Simulation summary

According to SevenNet-0 (machine-learned potential), SrCa6Pb [P4/mmm, No. 123] has a modulus of rigidity (Hill average) of 6.18 GPa, a polycrystalline Young's modulus (Hill) of 16.61 GPa, an elastic modulus C11 of 21.67 GPa, an elastic modulus C12 of 14.97 GPa, an elastic modulus C13 of 15.16 GPa and an elastic modulus C33 of 26.01 GPa.
According to PBEsol, In2PAs [P-4m2, No. 115] has a modulus of rigidity (Hill average) of 28.29 GPa, a polycrystalline Young's modulus (Hill) of 73.06 GPa, an elastic modulus C11 of 102.6 GPa, an elastic modulus C12 of 28.93 GPa, an elastic modulus C13 of 45.29 GPa and an elastic modulus C33 of 81.31 GPa.